Computed values

formula & system & theory & remark & out-of-plane IR intensity per cell [km/mol] \\
\hline
otherwise H-terminated Si(001)-2×1 & band of the bend of GeH bonded to Ge and two Si (4 modes per cell) at the reacting site after the step Cl* + H* → HCl(g) (with one atom from each of two neighbouring top atoms that aren't dimerised (GeH-Cl and GeH-H); each site atom also has an outer H), 2.4 nm² per periodic cell & rev-vdW-DF2 & not checked against measurements; the product may have lower forms & 0.3 \\
a-SiO$_{2}$ terminated by OH at an areal density of 4.1 nm⁻² & band of the antisymmetric deformation of CH3 bonded to N (4 modes per cell) at the reacting site after the step O-H* + SiMe3(NMe2) → O-SiMe2(NMe2)* + CH4, 1.5 nm² per periodic cell & GGA-PBEsol & not checked against measurements; one small patch, and a learned potential made the glass; the product may have lower forms & 17 \\